Formula & Space group & Case & Method & Remark & Result & lab value \\
\hline
HfSSe & P3m1 & - & PET-OMAD-S+D3(BJ) (machine-learned potential) & - & volume 21 Å3/atom & - \\
BiPO$_{4}$ & Cmcm & (100)-oriented surface, slab thickness = 10.5 Å & WC & doubtful: it includes the strain energy of another functional's geometry & surface energy 0.4 J/m2 & - \\
B2 LaZn & - & Al-on-Zn substitution, sublattice concentration 1/16 & DFT-r2SCAN & - & electronic DOS in a window of about ±0.4 eV centered on the Fermi energy 0.922 states/eV per atom & - \\
ordered NiP$_{0.5}$As$_{0.5}$ & P3m1 & neutral P vacancy defect, periodic cell with 36 atoms & DFT-PBEsol & - & average nearest-neighbor outward relaxation at the defect site 0.274 Å; maximum host-atom displacement Δr$_{max}$ 0.404 Å & - \\
Ta2O5 & Pmmn & (010) surface, 19.7 Å film & HSE06@PBE & - & calculated energy gap 2.9 eV & bulk Ta2O5 (phase not stated): band gap = 4.2 eV (300 K) \\
titanium niobium silicide TiNbSi$_{4}$ & Amm2 & (010)-oriented surface, slab thickness = 3.5 Å & DFT-PBE & - & E$_{vac}$ − E$_{F}$ 4.8 eV & - \\
hexagonal GaTe & - & 2D slab, 2L & PBE+D3(BJ) & - & cleavage energy 0.3 J/m2 & - \\
rutile GeO$_{2}$ & - & (100)-oriented surface, slab thickness = 20.1 Å & SCAN & - & electron affinity χ 6.7 eV & - \\